Experiment gives InSb (cubic, F-43m) a band gap of 0.18 eV (300 K). r²SCANh predicts that InSb [P3m1] has a calculated largest gap near EF of 0.527 eV and a calculated highest occupied to lowest unoccupied eigenvalue gap of 0.527 eV.
r²SCAN0 gives the neutral Pt_Ca defect in Ca2PtO4 [Pbam, No. 55] (28 atoms/cell) a calculated largest gap near EF of 3.214 eV and a calculated highest occupied to lowest unoccupied eigenvalue gap of 3.214 eV.
HSE06 hybrid DFT predicts that In5AlAs3Sb3 [Pm, No. 6] has a calculated largest gap near EF of 0.350 eV and a calculated highest occupied to lowest unoccupied eigenvalue gap of 0.350 eV.
In the lab, YVO4 (I41/amd) shows a band gap of 3.8 eV. vdW-DF2 predicts that scheelite-type YVO4 has a calculated largest gap near EF of 2.756 eV and a calculated highest occupied to lowest unoccupied eigenvalue gap of 2.756 eV.
Experimentally, undoped ZnTe (sphalerite, F-43m) has a band gap of 2.2 eV. B1WC predicts that the P_Zn defect in zinc blende ZnTe (substitution level 1/16) has a calculated largest gap near EF of 1.045 eV, a total spin moment per cell of 1 Bohr magnetons and a largest local magnetic moment (spin contribution) of 0.227 Bohr magnetons.
HSE06+D3(BJ) predicts that a neutral In vacancy (site 4 of 7) in In7GaSe6S2 [P1] (32-atom cell) has a calculated largest gap near EF of 1.229 eV and a calculated highest occupied to lowest unoccupied eigenvalue gap of 0.000 eV.
HSE06 hybrid DFT predicts that the Ga_Pb defect (site 1 of 2) in MgPb4Se5 [C2/m, No. 12] (substitution level 1/12) (remark: doubtful: a missing or small moment may come from starting with too little spin, or none) has a calculated largest gap near EF of 0.313 eV, a calculated highest occupied to lowest unoccupied eigenvalue gap of 0.000 eV, a total spin moment per cell of 0.000 Bohr magnetons and a largest local magnetic moment (spin contribution) of 0.000 Bohr magnetons.
HISS predicts that the Ga_B defect (site 2 of 2) in Al2B3N5 [Imm2, No. 44] (doped with 6.67% gallium) (remark: doubtful: the cell isn't fully relaxed) has a calculated largest gap near EF of 5.277 eV and a calculated highest occupied to lowest unoccupied eigenvalue gap of 5.277 eV.